First-principles data

formula & symmetry & system & theory & result \\
\hline
RbCrO$_{2}$ & No. 166 & under 10 GPa pressure & r2SCAN meta-GGA & largest atomic spin magnetic moment 2.862 μB \\
monoclinic SnK$_{2}$Br$_{6}$ & - & - & r2SCAN meta-GGA & mean atomic volume 33.6 Å³ per atom \\